DFT results

With r2SCAN ΔSCF on r2SCAN+rVV10 geometries, we obtain for a Si atom (in ClH2Si; bonded to 2 H and Cl, and to N of the surface) of reacted SiH2Cl2 (split into ClH4NSi (with NH2 from the slab, with no bond to the surface) and Cl (on Si)) on Si(100)-(2×1) with every dimer capped by one NH$_2$ and one H, the NH$_2$ groups aligned on one side of the row (0.85 nm⁻² coverage) (remark: its lab check passed, but had no case like this; other products may be lower) a Si 2p3/2 binding energy (referenced to the vacuum level of the adsorbate-free surface, calibrated to one measured line) of 106.16 eV, a Si 2p3/2 BE shift from the substrate signal of 2.92 eV, a Si 2p3/2 XPS shift due to initial-state effects, measured from the substrate's own peak of 0.70 eV and a Si 2p3/2 final-state shift vs. the substrate line of 2.22 eV.
Calculations on Zn on Ga's site in InGaZnO4 (P2/m) (Ga and Zn ordered in rows, charge 0, spin 1/2, about Cs symmetry, nucleus: O with 1 Zn at 2.00 Å and 3 In at 2.16 to 2.17 Å, 2.89 Å from the atom with the most spin, mean of 2 alike) with DFT-HSE06 yield a Fermi contact hyperfine coupling a$_{iso}$ of ¹⁷O of -2.92 MHz, an anisotropic part b of the ¹⁷O hyperfine interaction (A∥ = a$_{iso}$ + 2b) of -4.90 MHz, a Voronoi spin population of the atom of 0.025 electrons, a s-projected spin magnetization within the atom's PAW sphere of 0.001 electrons and a p-orbital spin population in the atom's PAW sphere of 0.024 electrons.
Calculations on coherently strained Co on Ni(111) with r2SCAN+rVV10 (remark: this method missed its lab check on wetting; the program warned about an electronic state; the reference is hcp Co, though this method puts fcc lower) yield a film growth energy per atom for monolayer 2, referenced to the relaxed bulk metal of -0.11 eV and a film growth energy per atom for monolayer 3, referenced to the relaxed bulk metal of 0.01 eV.
Calculations on the reaction Ru(EtCp)(dmpd)* → Ru(EtCp)* + dmpd* on Ru(0001) precovered with 10.1 H per nm² (1.59 nm² cell, dmpd: 2,4-dimethylpentadienyl) with harmonic transition-state theory on optB88-vdW//rev-vdW-DF2 (remark: the same calculation in rev-vdW-DF2 missed its lab check on clean surfaces' barriers; the search may have missed a lower arrangement of the layer; only an estimate, as no saddle converged; may be too fast, as any rise to the separated fragments isn't counted; further bonds break past the saddle) yield a log10 of the forward rate coefficient in s⁻¹ at 200 °C of 5.6, a log10 of the forward rate coefficient in s⁻¹ at 300 °C of 6.9 and a log10 of the forward rate coefficient in s⁻¹ at 400 °C of 7.9.
With RPBE//rev-vdW-DF2, we obtain for SiOC(CH3)(CHC(CH3)(O)) adsorbed on Ni/Si-terminated NiSi(010) (axes b < a < c) (remark: the same calculation in rev-vdW-DF2 missed its lab check; some starts fell apart, so it may be short-lived) an energy of formation from CH$_4$(g), H$_2$O(g), SiH$_4$(g) and H$_2$(g) of 4.95 eV.
Calculations on NbAu2 (P6/mmm) (r2SCAN structure) with LAK + Boltzmann transport with a constant mean free path (remark: the same calculation in r2SCAN missed its lab check; the lattice has imaginary phonons at 295 K in one or more functionals; so anisotropic that a polycrystal's value can lie far from the mean) yield an apparent carrier concentration from the magnitude of the mean Hall coefficient at 295 K of 1.38 ×10²² cm⁻³ and a Hall mobility per nm of mean free path at 295 K of 2.59 cm²/(V s).
Calculations on the [1$\bar{1}$0] symmetric tilt grain boundary Σ19(116) in bcc niobium with DFT-PBEsol (remark: the same calculation in r2SCAN missed its lab check) yield a specific grain boundary energy of 1.235 J/m2.
With DFT-r2SCAN, we obtain for CoSi2 (Fm-3m) (fluorite-type structure, in tension along [110], other stresses relaxed) (remark: past the first instability in r2SCAN) an energy relative to the unstrained structure at 15% tensile strain of 188.2 meV atom⁻¹, an energy relative to the unstrained structure at 16.2% tensile strain of 216.4 meV atom⁻¹, an energy relative to the unstrained structure at 16.9% tensile strain of 230.8 meV atom⁻¹, an energy relative to the unstrained structure at 17.2% tensile strain of 237.8 meV atom⁻¹ and an energy relative to the unstrained structure at 17.5% tensile strain of 240.4 meV atom⁻¹.
With ωB97M-V//ωB97X-D3(BJ), we obtain for the gas-phase dissociation SnMe(NH2)⁺ → Sn(NH2) + CH3⁺ (remark: not checked against measurements) a dissociation energy at 0 K of 4.20 eV.
Calculations on an O vacancy holding one H (charge 0; as H on metal; the missing O was bonded to 1 In and 3 Ga; nearest metals Ga at 1.9 Å, Ga at 2.1 Å, In at 2.3 Å, Ga at 2.3 Å and In at 3.5 Å) in a-InGaO (In:Ga = 1:5) with DFT-r2SCAN (remark: not checked against measurements; a learned potential made the glass; it may ionize in a larger cell; this form is never the stable one in HSE06) yield a root-mean-square width of the entire electron spin resonance spectrum arising from indium, gallium and hydrogen hyperfine interactions of 131.3 mT, a standard deviation of the complete electron paramagnetic resonance line shape from hyperfine coupling to all indium, gallium and hydrogen nuclei but the single largest contributor of 13.6 mT and an unpaired-spin participation ratio relative to the cell size (about 180 atoms) of 0.027.
With rev-vdW-DF2, we obtain for the band of the Si-O stretch of O bonded to Hf and Si (one mode per cell) at the reacting site after the step O-H* + Hf(NEtMe)4 → O-Hf(NEtMe)3* + HNEtMe on amorphous SiO2 with 4.1 OH per nm² (1.5 nm² cell) (remark: such values missed their lab check in r2SCAN+rVV10; one small patch, and a learned potential made the glass; the product may have lower forms) a ν̃_harm of 1039 1/cm.
With HSE06 ΔSCF on r2SCAN+rVV10 geometries, we obtain for a Ni atom (bonded to 2 O and 2 N) of gaseous bis(1-dimethylamino-2-propoxo)nickel (Ni(dmap)2) (molecule in isolation) (remark: its lab check passed, but lacked some of these elements; its calibration, in a metal, may not carry over; functionals disagree widely; less sure for a transition metal in a compound) a Ni 2p3/2 binding energy (referenced to the vacuum level, calibrated to one measured line) of 860.19 eV.
Calculations on initially bare α-Al2O3(0001), after adsorbing 7.3 HF per nm² (1.37 nm² cell) with r2SCAN+rVV10 (remark: a rebuilt layer, which a real surface needn't reach) yield a mean net atomic charge (Bader) before modification, surface O that gains 1 added H neighbors of -1.71 e, a post-modification mean Bader charge of surface O bound to 1 added H of -1.51 e, a mean d(O–Al) of intact back bonds, pre-modification, surface O receiving 1 added H of 1.812 angstrom and a post-modification average O–Al back-bond distance (unbroken bonds) at surface O sites with 1 added H of 1.934 angstrom.
Calculations on the Ca + Kr system (two neutral atoms in free space) (state: lowest found, energy reference: free atoms) with scalar-relativistic PBE0 (remark: not checked against measurements) yield a V(r = 1.2 Å) of 68.13 eV, a V(r = 1.3 Å) of 48.55 eV, a V(r = 1.4 Å) of 34.63 eV, a V(r = 1.5 Å) of 24.83 eV, a V(r = 1.6 Å) of 17.82 eV and a V(r = 1.8 Å) of 9.136 eV.
Calculations on the process CoOI(g) + e⁻ → CoI(g) + O⁺(g) + 2e⁻ with r2SCAN-D4//ωB97X-D3(BJ) (remark: not checked against measurements) yield a 0 K thermochemical threshold energy of 18.42 eV.
Calculations on Y on In's site in bixbyite In2O3 (Ia-3) (C2-symmetric In site, neutral, 1e20 defects/cm³) with PBEsol (partly with r2SCAN force constants) + T-matrix and Boltzmann transport (remark: the same calculation in r2SCAN missed its lab check) yield a lattice thermal conductivity κ$_L$ at 300 K for a boundary mean free path of 20 nm of 3.60 W m-1 K-1, a lattice thermal conductivity κ$_L$ at 300 K for a boundary mean free path of 100 nm of 6.05 W m-1 K-1 and a lattice thermal conductivity κ$_L$ at 300 K for a boundary mean free path of 1000 nm of 10.2 W m-1 K-1.
With DD-PBE0 on HSE06 geometries, we obtain for a nitrogen substitutional on oxygen (N$_\text{O}$) in β-Ga$_2$O$_3$ (C2/m) (charge +2, spin 1/2, on the O site with 3 Ga at a mean 1.91 Å, about C1 symmetry, nucleus: Ga with 3 O at 1.81 to 1.84 Å and 1 N at 1.95 Å, 1.95 Å from the atom with the most spin) (remark: the isotropic part lacks core polarization) an A$_{iso}$(⁶⁹Ga) of -86.9 MHz and a b(⁶⁹Ga) (axial hf term, A∥ = a + 2b) of 3.25 MHz.
With rev-vdW-DF2, we obtain for cyclo[CCCHCHCHCH]* on Si-terminated TiSi(210) (b < c < a setting) a Bader charge on the adsorbate (net) of -1.50 e, an adsorbate-induced work function change, one adsorbate per 0.97 nm² of -0.66 eV and a highest harmonic wavenumber of the adsorbate of 3097 1/cm.
Calculations on the (213) Al$_3$Ta surface (I4/mmm) (outer planes as cut: Ta/Al/Al/Al at depths of 0.0/0.4/0.7/1.1 Å, axes: 3.8 × 3.8 × 8.6 Å) with RPBE//rev-vdW-DF2 (remark: not checked against measurements) yield a work function Φ of 3.80 eV. When Al3Ta (phase not stated) is measured, the work function is 3 eV (1500 K, approximate).
With optB88-vdW//rev-vdW-DF2, we obtain for the reaction CHCCHCCH* → CHCCHCC* + H* on Al/Co-terminated CoAl(110) (remark: not checked against measurements) a ΔE of reaction with adsorbates at infinite separation of -0.03 eV.
With DFT-r2SCAN, we obtain for Sn migration by the interstitial mechanism in 3C-SiC (F-43m) (path: the lowest for long-range travel, charge +4) (remark: a rival form or path lies close; not checked against measurements) a pressure derivative of the migration barrier, dE_m/dP of 2.4 Å^3, a lowest slope of migration energy vs. tensile biaxial strain in the (001) plane among hop orientations of -173 meV/%, a dE_m/dε for in-plane biaxial strain, (001) plane (ε > 0 in tension, max. over orientations) of 19 meV/%, a (∂E$_m$/∂ε)_min over orientations, uniaxial stress along [110], tension positive of -188 meV/% and a largest (most positive) strain coefficient of the migration energy among orientations, under uniaxial tension along [110] of 71 meV/%.
Calculations on F on O's site next to N on O's site in Si2N2O (Cmc21) (charge 0, Cs symmetry, atom: the defect's F, with 2 Si as neighbours) with DFT-r2SCAN yield a largest eigenvalue of the on-site force-constant matrix (all other atoms held fixed) of 15.4 eV/Å², an on-site force constant along the intermediate principal axis (all other atoms fixed) of 5.29 eV/Å² and an on-site IFC (softest axis, other atoms fixed) of 3.71 eV/Å².
Calculations on a C atom (in C4H10Ga; bonded to 2 H, C and Ga; one of 2 alike) of reacted GaEt3 (split into C4H10Ga (on O) and C2H5 (on Mo)) on Mo(110) with half a monolayer of O adsorbed at three-fold hollows in a (2×1) pattern (0.89 nm⁻² coverage) with PBEsol ΔSCF on r2SCAN+rVV10 geometries (remark: not checked against measurements; other products may be lower) yield a core-level C 1s binding-energy shift (relative to C bonded to 2 H, C and Ga in gaseous GaEt3, after adding the adsorbate-free surface's work function) of -0.38 eV.
Calculations on interstitial Ru in alpha-SnO (P4/nmm) with DFT-HSE06 (remark: a lower state may be missing; this method missed its lab check) yield a lowest stable charge state of 0.00 e.
Calculations on a Si DB backed by three C atoms near the 4H-SiC(11$\bar{2}$0)/SiO$_2$ interface (0.8 Å into the 4H-SiC from interface 2, total charge +1, reaction: Si-H + H on an anion → bare Si + H2) with HISS (remark: one path at one site in one model; the H2 is bound to the site; the same calculation in HSE06 missed its lab check) yield a forward activation energy of 1.14 eV, a reverse barrier of 0.19 eV and an energy of reaction (final minus initial state) of 0.96 eV.
With r2SCAN+rVV10, we obtain for one Rh atom on a free-standing octahedral (1T) PtS$_2$ monolayer missing one S atom from the upper face and a nearest S atom from the lower face (at the energy maximum along the penetration reaction coordinate) a structural deformation energy of the sheet of 2.44 eV.
Calculations on polar orthorhombic (Pca21) HfO2 (stress-free, single domain, axis 1 the long one and 3 along the polarization as counted from fluorite) with DFT-HSE06 (remark: not checked against measurements) yield a d$_{33}$ of -1.7 pm/V, a d$_{31}$ of -3.7 pm/V, a d$_{32}$ of -1.5 pm/V, a d$_{15}$ of -3.2 pm/V, a d$_{24}$ of 5.4 pm/V and a d33,f (clamped film, along c) of -3.11 pm/V.
Calculations on polar orthorhombic ZrO$_2$ containing Sn on 6.25% of cation sites and uncompensated V_O on 1.56% of O sites (mechanically free, single Zr$_{30}$Sn$_2$O$_{63}$ SQS, monodomain, long axis as 1, polarization as 3, sign of P taken from the fluorite reference) with DFT (LDA) (remark: not checked against measurements) yield an e$_{33}$ of -1.75 C/m2, an e$_{31}$ of -1.43 C/m2, an e$_{32}$ of -1.90 C/m2, an e$_{15}$ of -0.23 C/m2 and an e$_{24}$ of 0.73 C/m2.
Calculations on (benzene)(1,3-cyclohexadiene)ruthenium adsorbed on amorphous Ta$_2$O$_5$ film surface with an areal OH density of 4.7/nm² (supercell area of 1.27 nm²) with r2SCAN+rVV10 (remark: one patch of a glass that a learned potential made; the slab has a lower form) yield a supercell dipole moment change due to adsorption, positive when the positive end points to the vacuum of 0.03 e Å, a ZPE correction to the adsorption energy of 0.05 eV and a molar entropy of adsorption (harmonic) at 250 °C and 1 bar of -195 J/(mol K).
Calculations on monoclinic ZrO$_2$, space group P21/c, doped with manganese (3.12% of cation sites) and containing 1.56% compensating oxygen vacancies (0 GPa, Zr$_{31}$MnO$_{63}$ quasirandom supercell, single configuration) with DFT (LDA) (remark: not checked against measurements) yield a calculated band-gap energy (counting any defect levels) of 0.84 eV.
With optB88-vdW on rev-vdW-DF2 geometries, we obtain for an ordered monolayer of the sulfonic acid C18H38O3S (R-SO3H → RSO3* + ½ H2, R = octadecyl) on bare Co(0001) (4.76 molecules per nm², 1 per cell) (remark: not checked against measurements; uncertain by about 0.2 μB) an adsorption-induced change in the spin magnetic moment of the ferromagnetic slab of 0.0 μB per molecule.
With RPBE//rev-vdW-DF2, we obtain for the bond scission of adsorbed CHCHCCHC that gives CCHCCHC* and H* on nickel (111) an activation energy from the adsorbed reactant of 0.84 eV.